Simulation summary

With DFT (r2SCAN), we obtain for a Cl_C center in β-SiC (charge +3) a distance from Cl to Si (the 4 nearest Si) of 2.29 Å and a stretching force constant between Cl and Si (the 4 nearest Si) of 2.5 eV/Å².